| Crystal | Space group | System | Functional | Remark | Result |
|---|---|---|---|---|---|
| TiAlN2 | I41/amd | added V atom, an ordered alloy, having taken the site of one Al, which it pushed off | r2SCAN meta-GGA | - | Bader charge of V 1.16 e; magnetic moment of V 0.38 μB; relaxation volume 20.6 Å³; shortest V-N distance 1.95 Å; shortest V-Al distance 2.22 Å; shortest V-Ti distance 2.38 Å |
| molybdenum monocarbide | P-6m2 | interstitial vanadium diffusion | r2SCAN meta-GGA | - | Bader charge of V (at the transition state) 0.78 e; magnetic moment of V (at the transition state) 0 μB; relaxation volume (at the transition state) 15.0 Å³; shortest V-Mo distance (at the transition state) 2.16 Å; shortest V-C distance (at the transition state) 2.19 Å |
| Mo-site V in amorphous Mo2C | - | averaged over the different sites | r2SCAN meta-GGA | a learned potential made the glass | Bader charge of V 0.98 e; Bader volume of V 10.0 Å³; magnetic moment of V 0 μB; distance from V to its nearest atom 2.11 Å |